Formula, Space group, Case, Theory, Result
hexagonal GeLi₂S₃, P6₁, -, G0W0 with spin-orbit coupling, calculated VBM–CBM gap 3.90 eV
Cu2Be9SnTe12, P-42m, (100) surface, DFT-r2SCAN, surface energy σ 0.87 J m⁻²